DFT results

alpha-CaF₂, (Hᵢ + Na_Ca) complex, C2v-symmetric defect, net charge 0; PBEsol at r2SCAN's lattice; mean distance from H to 2 F neighbours (for the defect's H): 1.139 Å; distance H···F (to the nearest acceptor that the defect's H faces): 1.138 Å; bond length Na-H (at the defect): 2.187 Å